Computed values

An O atom (bonded to 1 In and 2 Ga; 2.70 Å from the defect) at interstitial H (charge -1; as H on metal; nearest metals Ga at 1.8 Å, In at 2.0 Å, In at 2.7 Å, In at 3.1 Å and In at 3.4 Å) in amorphous In-Ga oxide (In:Ga = 1:1) was studied in r²SCAN (remark: such values missed their lab check; a learned potential made the glass; usually not the lowest form at this charge; includes a lasting rearrangement of the glass), where its ¹⁷O quadrupolar coupling constant C_Q equals 5.30 MHz and its EFG tensor asymmetry equals 0.15.
Within r²SCAN+rVV10//rev-vdW-DF2, the reaction MoCp(NH)* → Mo(NH)* + (Cp)* on Mo/N-terminated β-Mo2N(001) (remark: this method puts whole depositions too far uphill; the program warned about an electronic state) is found to have an energy change of the surface reaction, each species adsorbed on its own of 1.45 eV.
Within LAK on r²SCAN geometries, an In atom (neighbours O at 2.08, 2.12, 2.19, 2.21, 2.37 and 2.61 Å; nearest metal Zn at 2.96 Å; 5.15 Å from the defect) at an O vacancy (charge +1; the missing O was bonded to 3 In and 1 Zn; nearest metals In at 2.1 Å, In at 2.5 Å, Zn at 2.6 Å, In at 2.9 Å and Zn at 3.4 Å) in amorphous In-Zn oxide (In:Zn = 1:1) (remark: a learned potential made the glass; it may ionize in a larger cell; this form is never the stable one in HSE06) is found to have an atomic s spin population ρ$_{s}$ in the PAW sphere of 0.006 electrons, an α minus β p-electron population in the atom's PAW sphere of 0.004 electrons and a d-projected spin population within the atomic PAW sphere of 0.001 electrons.
Within HSE06, Sb$_{N}$ in β-Si$_{3}$N$_{4}$ (on N bonded to 3 Si at 1.74 Å on average, magnetization 1 μB per cell at charge -1 and 0 μB per cell at charge -2, not the lowest-energy form at charge -2) (remark: it has rearranged away from the named sites; one charge is never the lowest (negative U)) is found to have a ΔQ in the one-dimensional configuration coordinate diagram (-1/-2) of 1.99 amu^½ Å and a max. atomic displacement, -1/-2 of 0.18 angstrom.
the gas-phase reaction Fe(dmamp)2 → Fe(dmamp) + dmamp (dmamp: 1-dimethylamino-2-methyl-2-propoxo) was studied in r²SCAN-D4//PBE0-D3(BJ) (remark: not checked against measurements; the functionals disagree widely; a ground state's spin is unsure), where its DH_298 (bond dissociation enthalpy) equals 427.5 kJ/mol.
SiH$_{2}$I$_{2}$ adsorbate on Si(111) with a complete Si–H termination layer (intact molecule, surface coverage 0.87 nm^-2) was studied in rev-vdW-DF2//r²SCAN+rVV10 (remark: not checked against measurements), where its binding energy to the surface (negative if bound) equals -0.33 eV.
the gas-phase DI channel e⁻ + SiF(NH$_{2}$)$_{2}$ → 2e⁻ + Si(NH$_{2}$)$_{2}$⁺ + F was studied in ωB97M-V//ωB97X-D3(BJ) (remark: not checked against measurements), where its thermodynamic energy threshold E$_{thr}$ at 0 K equals 12.67 eV.
Within scalar-relativistic PBE0, a two-atom system of uncharged La and Pt in free space (lowest electronic state found, unrestricted calculation) (remark: unlike r2SCAN's) is found to have a net number of unpaired electrons at 0.7 Å of 3.